| Formula | Space group | Functional | Mean distance from the Ti site to its 3 nearest neighbours [Å] |
|---|---|---|---|
| TiTa5N3 | Cm, monoclinic | r²SCAN | 2.121 |